Simulation summary

At the r2SCAN ΔSCF on r2SCAN+rVV10 geometries level, a C atom (bonded to H, O and 2 C) of intact adsorbed AlMe2(OiPr) on bare (0001) surface of α-Al2O3 (coverage 0.73 per nm²) (remark: not checked against measurements; at best metastable, as a reacted form is lower) shows a ΔE_B(C 1s) relative to C bound to H, O and 2 C in the free Me2Al(OiPr) molecule of 0.14 eV, an initial-state part of the C 1s shift (relative to C bonded to H, O and 2 C in gaseous AlMe2(OiPr)) of 0.98 eV and a final-state (screening) part of the C 1s shift (relative to C bonded to H, O and 2 C in gaseous AlMe2(OiPr)) of -0.84 eV.
According to HSE06 ΔSCF on r2SCAN+rVV10 geometries, a C atom (bonded to 3 H and N; C-N 1.46 Å) of intact adsorbed ZrCp(NMe2)3 on amorphous InGaZnO4 with 6.9 OH per nm² (coverage 0.86 per nm²) (remark: not checked against measurements; one small patch, and a learned potential made the glass; the surface is metastable, as it has a lower form; at best metastable, as a reacted form is lower) has a ΔBE(C 1s) relative to C bound to 3 H and N in CpZr(NMe2)3 vapor of -1.04 eV.
At the HSE06 ΔSCF on r2SCAN+rVV10 geometries level, a C atom (in C3H7Cl2Si; bonded to 2 H, C and Si) of the adsorbed product of the step O-H* + Si(nPr)Cl3 → O-Si(nPr)Cl2* + HCl on α-cristobalite SiO2(101) with 4.9 single silanols per nm² (coverage 0.61 per nm²) (remark: not checked against measurements; the product may have lower forms) shows a core-level C 1s binding-energy shift (relative to C bonded to 2 H, C and Si in gaseous Si(nPr)Cl3) of -0.43 eV.
At the HSE06 ΔSCF on r2SCAN+rVV10 geometries level, a C atom (in C6H17N2OZr; bonded to 3 H and N; one of 2 alike) of the adsorbed product of the step O-Zr(NEtMe)3* + H2O → O-Zr(NEtMe)2(OH)* + HNEtMe (earlier: Zr(NEtMe)4 binds at O-H and loses NEtMe as HNEtMe) on hydroxylated monoclinic ZrO2(-111), with 4.5 bridging OH per nm² (coverage 0.75 per nm²) (remark: not checked against measurements; the product may have lower forms) shows a C 1s CLS vs. C bonded to 3 H and N in gaseous tetrakis(ethylmethylamido)zirconium(IV) of -0.54 eV.